First-principles data

Y3O4Br [P4/mmm] by optB86b-vdW → formation energy -3.48 eV per atom
Zr-Au compound Zr2Au [I4/mcm, no. 140] by HSE (remark: doubtful: it includes the strain energy of another functional's geometry) → formation energy -0.33 eV per atom
calcium gold nitride (Ca3AuN) [Pm-3m, no. 221] by optB86b-vdW → formation energy -0.87 eV per atom
gold copper tin antimonide (Au2Cu2SnSb) [I4mm, no. 107] by HSE → formation energy -0.08 eV per atom
HgAlSBr [P3m1, no. 156] by DFT-LDA → formation energy -0.90 eV per atom
Al4BP5 [I-4m2, no. 119] by r²SCAN → formation energy -0.53 eV per atom
Ta3W6NbMo2 [Immm] by PET-OMat-S (machine-learned potential) → formation energy -0.10 eV per atom
indium gallium aluminum arsenide (In2GaAl3As6) [P3m1, no. 156] by r²SCAN → formation energy -0.49 eV per atom
ZrAuIn [P63mc] by r²SCAN+SOC → formation energy -0.58 eV per atom
SrCa2Zn2P4 [C2/m] by r²SCAN → formation energy -0.99 eV per atom
Ag2CoSiO4 [I-42m] by N12 → formation energy -1.18 eV per atom
scandium sulfide (Sc2S3) [R-3c, no. 167] by PET-OMAD-S (machine-learned potential) → formation energy -1.94 eV per atom [experimental value: Sc2S3 (Fddd): formation enthalpy -1171.5 kJ/mol (298 K)]
Ca2GeSi [Amm2] by r²SCAN → formation energy -0.68 eV per atom
scheelite-type BaMoO4 [I41/a] by r²SCAN → formation energy -2.76 eV per atom [experimental value: formation enthalpy -370 kcal/mol (298 K)]
Rh3Ge2 [P-3m1] by HSE → formation energy -0.73 eV per atom
BaCaLaNbO6 [Cm] by r²SCAN+D3(BJ)-ATM → formation energy -3.30 eV per atom
magnesium ruthenium silver silicide (MgRuAgSi) [F-43m, no. 216] by GGA-PBEsol → formation energy -0.07 eV per atom
Sr2Ru4SiGe3 [Amm2, no. 38] by vdW-DF2 → formation energy -0.50 eV per atom
La2CuSiAl6 [P4mm, no. 99] by PET-OMat-S (machine-learned potential) → formation energy -0.44 eV per atom
indium gallium aluminum phosphide (In2GaAlP4) [I-42m, no. 121] by r²SCAN → formation energy -0.49 eV per atom
Ag-Ti compound AgTi5 [P-6m2, no. 187] by HSE (remark: doubtful: it includes the strain energy of another functional's geometry) → formation energy 0.07 eV per atom
HfPd2Ag [P4/mmm] by TM → formation energy -0.41 eV per atom
Al3GaS4Se2 [Cm] by HSE → formation energy -1.05 eV per atom
Y-Zn-Ni compound Y2ZnNi3 [R-3m, no. 166] by rVV10 → formation energy -0.40 eV per atom
indium vanadium oxide (InVO4) [Pnc2, no. 30] by GGA-PBEsol → formation energy -2.04 eV per atom
silver calcium phosphide (Ag4CaP2) [R-3m, no. 166] by DFT-LDA → formation energy -0.29 eV per atom
VTaC2 [P4mm] by optB88-vdW (remark: doubtful: it includes the strain energy of another functional's geometry) → formation energy -0.63 eV per atom
Ag2HgSiSeTe3 [Cm, no. 8] by DFT-LDA → formation energy -0.10 eV per atom
beryllium osmium silicide (BeOsSi) [I4mm, no. 107] by RPA@r²SCAN → formation energy -0.47 eV per atom
Mn-Au-Ga compound MnAuGa [P63/mmc, no. 194] by vdW-DF (remark: doubtful: it includes the strain energy of another functional's geometry) → formation energy 0.02 eV per atom
yttrium indium hydride (YInH6) [R-3m, no. 166] by GGA-PBEsol → formation energy 0.05 eV per atom
Ta-Nb compound Ta4Nb3 [I4/mmm, no. 139] by GGA-PBEsol → formation energy 0.00 eV per atom